[LDA] Ni3Pd [Pmmm], (110) slab, 6.2 Å thick: density of states N(E) averaged over approximately EF ± 0.2 eV = 1.911 states/eV per atom, spin polarization around the Fermi energy = -80.32 %, maximum site-projected spin moment = 0.770 μ_B
[vdW-DF-cx] RuRhAl2, (110) film, about 10 Å thick, with Ti for the outermost Al: density of states N(E) averaged over approximately EF ± 0.2 eV = 0.652 states/eV per atom
[PBEsol] RuMo [P-6m2], (11-20) slab, 6.9 Å thick: density of states N(E) averaged over approximately EF ± 0.2 eV = 1.154 states/eV per atom
[PBE] Ta2Si (ditantalum silicide) [I4/mcm]: density of states N(E) averaged over approximately EF ± 0.2 eV = 0.555 states/eV per atom
[LDA] Au4Mn [I4/m], (110) slab, 4.6 Å thick: density of states N(E) averaged over approximately EF ± 0.2 eV = 0.323 states/eV per atom, spin polarization around the Fermi energy = -12.18 %, maximum site-projected spin moment = 3.851 μ_B
[r2SCAN] HfSeTe [P3m1], sheet, 3 layers: density of states N(E) averaged over approximately EF ± 0.2 eV = 0.144 states/eV per atom
[LDA] FePdSi4 [R-3m], (11-20) surface, 3.8 Å film: density of states N(E) averaged over approximately EF ± 0.2 eV = 0.571 states/eV per atom, spin polarization around the Fermi energy = -20.90 %, maximum site-projected spin moment = 0.512 μ_B
[PBEsol] β-Sn-type indium antimonide, (100) slab, 11.6 Å thick: density of states N(E) averaged over approximately EF ± 0.2 eV = 0.365 states/eV per atom
[PBEsol] MoC (molybdenum monocarbide), (11-20)-cut slab, thickness ≈ 7 Å, Ge substituted for the outermost C: density of states N(E) averaged over approximately EF ± 0.2 eV = 0.611 states/eV per atom
[PBEsol] NiPd [R-3m], (11-20) slab, 8.1 Å thick: density of states N(E) averaged over approximately EF ± 0.2 eV = 1.769 states/eV per atom, spin polarization around the Fermi energy = -72.71 %, maximum site-projected spin moment = 0.917 μ_B
[r2SCAN] Ba2N [R-3m], (11-20) surface, 7.8 Å film: density of states N(E) averaged over approximately EF ± 0.2 eV = 0.449 states/eV per atom
[r2SCAN+rVV10] Pt2Mo [Immm], (001) slab, 16.5 Å thick: density of states N(E) averaged over approximately EF ± 0.2 eV = 0.720 states/eV per atom
[PBE] TiLiO2 [I41/amd]: density of states N(E) averaged over approximately EF ± 0.2 eV = 0.316 states/eV per atom
[PBEsol] MoTaS2Se2 [Pm], nanosheet, 2-layer stack: density of states N(E) averaged over approximately EF ± 0.2 eV = 0.584 states/eV per atom
[rev-vdW-DF2] alpha-Ta2C [P-3m1], (10-10) surface, 5.4 Å film: density of states N(E) averaged over approximately EF ± 0.2 eV = 0.969 states/eV per atom
[PBEsol] TiSi2 (titanium disilicide), (100)-cut slab, slab thickness of about 7 Å: density of states N(E) averaged over approximately EF ± 0.2 eV = 0.636 states/eV per atom
[PBE] ordered NiGe0.5Si0.5 [Pmn21], (010) slab, 15.8 Å thick: density of states N(E) averaged over approximately EF ± 0.2 eV = 0.438 states/eV per atom
[AM05] RhGe [Pnma], (100) surface, 8.5 Å film: density of states N(E) averaged over approximately EF ± 0.2 eV = 0.658 states/eV per atom
[PBEsol] Sn2GaY2As [Amm2], (010) slab, 4.4 Å thick (remark: doubtful): density of states N(E) averaged over approximately EF ± 0.2 eV = 0.512 states/eV per atom
[LDA] B2 cobalt aluminide, (110) slab, 6.0 Å thick: density of states N(E) averaged over approximately EF ± 0.2 eV = 0.926 states/eV per atom
[PBE] FeNi [P-6m2], (11-20) slab, 5.0 Å thick: density of states N(E) averaged over approximately EF ± 0.2 eV = 1.040 states/eV per atom, spin polarization around the Fermi energy = -63.80 %, maximum site-projected spin moment = 2.968 μ_B
[rev-vdW-DF2] Sn2AuLi [P-3m1]: density of states N(E) averaged over approximately EF ± 0.2 eV = 0.350 states/eV per atom, average vF = 10.01 10⁵ m/s
[PBE+SOC] 4H-Ag [P63/mmc], (0001) surface, 7.0 Å film (remark: doubtful): density of states N(E) averaged over approximately EF ± 0.2 eV = 0.306 states/eV per atom
[PBE] SnGe [R-3m] (remark: doubtful): density of states N(E) averaged over approximately EF ± 0.2 eV = 0.062 states/eV per atom
[r2SCAN] Nb2TaCN2 [Imm2], (010) slab, 6.6 Å thick: density of states N(E) averaged over approximately EF ± 0.2 eV = 0.538 states/eV per atom
[r2SCAN+rVV10] NiFeMn [I4mm] (remark: not the ground state): density of states N(E) averaged over approximately EF ± 0.2 eV = 0.559 states/eV per atom, average vF = 4.471 10⁵ m/s, spin polarization around the Fermi energy = -31.71 %, maximum site-projected spin moment = 3.242 μ_B
[PBEsol] NbSiC2 [P3m1], (11-20) slab, 8.0 Å thick: density of states N(E) averaged over approximately EF ± 0.2 eV = 0.328 states/eV per atom
[PBE] TaHf2S5Se [Cm]: density of states N(E) averaged over approximately EF ± 0.2 eV = 0.293 states/eV per atom
[r2SCAN] SnAuCu, (001)-cut slab, thickness ≈ 13 Å, indexed as {001} in the underlying tetragonal cell, In substituted for the outermost Sn (remark: doubtful): density of states N(E) averaged over approximately EF ± 0.2 eV = 0.388 states/eV per atom
[PBE+D3(BJ)] HgSiCSe [R3m], nanosheet, 4-layer stack: density of states N(E) averaged over approximately EF ± 0.2 eV = 0.347 states/eV per atom
[PBE] AlCu2Ti [P4mm], (110) slab, 4.1 Å thick: density of states N(E) averaged over approximately EF ± 0.2 eV = 0.854 states/eV per atom
[PBE] W3Fe [Fm-3m], (110) slab, 8.7 Å thick: density of states N(E) averaged over approximately EF ± 0.2 eV = 0.971 states/eV per atom, spin polarization around the Fermi energy = 1.74 %, maximum site-projected spin moment = 2.162 μ_B